Computed values

## ordered Sn1.25Si0.75C [P3m1]
PBEsol results
formation energy per atom: 0.5 eV atom⁻¹

## HgMoIr2 [P4/mmm]
PET-MAD-S 1.6 (machine-learned potential) results
average volume per atom: 16 A^3/atom

## AgCu7 [Fm-3m]
r2SCAN results
formation energy per atom: 0.1 eV atom⁻¹

## La2NiTiO6 [R-3]
PBEsol results
remark: not the ground state; doubtful
electron effective mass m*: 1.01 m0